DFT results

Rh adatom on free-standing 1H-MoTe₂ monolayer with a Mo monovacancy, at its deepest site; r2SCAN+rVV10; distance from the sheet's mid-plane 0.00 Å; Bader charge of Rh -0.25 e; Hirshfeld moment of Rh 0.12 μB; net spin moment 1 μB; shortest Rh-Te distance 2.61 Å
amorphous Ga-Zn oxide (Ga:Zn = 2:1), Zn atom (neighbours O at 1.94, 1.98, 2.05, 2.22 and 2.27 Å; nearest metal Ga at 3.12 Å; 3.34 Å from the defect) at an O vacancy holding one H (charge 0; as H on metal; the missing O was bonded to 2 Ga and 1 Zn; nearest metals Ga at 1.6 Å, Ga at 1.8 Å, Zn at 2.1 Å, Ga at 3.2 Å and Ga at 3.3 Å); LAK on r2SCAN geometries (remark: a learned potential made the glass; this form is never the stable one in HSE06); net s spin on the atom (in its PAW sphere) 0.003 electrons; net p spin on the atom (in its PAW sphere) 0.003 electrons; net d spin on the atom (in its PAW sphere) 0.004 electrons
(101̄4)[12̄10] symmetric tilt GB in hcp Hf; r2SCAN meta-GGA; shortest Hf-Hf distance 2.79 Å
L12 Al3Sc in Pm-3m, (001) top surface, current along [100], single crystal with fully diffuse surfaces; r2SCAN + a Boltzmann size-effect model (remark: not checked against measurements; its bulk resistivity comes from a calculation that missed its lab check); square-wire resistivity at 295 K (5 nm wide) 38.3 μΩ cm; square-wire resistivity at 295 K (10 nm wide) 22.0 μΩ cm; square-wire resistivity at 295 K (20 nm wide) 13.8 μΩ cm
gaseous InH3(py), name: trihydrido(pyridine)indium; ωB97M-V//ωB97X-D3(BJ); H 1s share of the orbital emptied by vertical ionization 66 %; In 5p share of the orbital emptied by vertical ionization 27 %; root-mean-square radius of the orbital emptied by vertical ionization 1.9 Å
O vacancy near the interface of m-HfO₂(001) on a-SiO₂, 6.2 Å into the amorphous SiO2 from interface 1, at a site bonded to 2 Si; HISS (remark: one site in one model; shallow levels aren't counted; includes a wider rearrangement of the stack); stable charge with the Fermi level at the VBM of monoclinic HfO2 2 e; stable charge with the Fermi level at the CBM of monoclinic HfO2 0.00 e
amorphous InGaZnO4 (cooled at 270 K/ps), Ga atom (bonded to 4 O at 1.83 to 1.90 Å), defect-free, quenched sample 1; HSE06 on r2SCAN geometries (remark: such values missed their lab check; a learned potential made the glass); quadrupole coupling C_Q of ⁷¹Ga 31.4 MHz
HF₂⁻-induced splitting of B(OH)₂-NHSiH₃ (SiBN model cluster) at its B–N bond under aqueous conditions, 3 further explicit waters, etchant at 1 mol/L, associative path; r2SCAN-D4/SMD//B3LYP-D4 (remark: this method missed its lab check); Gibbs energy of the product complex relative to the separated reactants (25 °C) -0.8 kJ/mol